Simulation summary

GdPt4Pb (space group F-43m, #216) was studied in r2SCAN, where its net magnetization equals 0.00 μB/atom.